Within GFN1-xTB (tight binding), W4S3Se5 (Pm) (+3.6% shear strain between [010] and [001]) is found to have a hole effective mass mh* harmonically averaged over directions of 0.725 m₀, a strain energy per atom of 1.110 meV atom⁻¹ and a σ_shear of 0.521 GPa.
trigonal NbSiC2 (P-3m1) was studied in DFT (PBEsol), where its near-Fermi-level density of states (DOS, window half-width ≈ 0.2 eV) equals 0.197 states/eV per atom.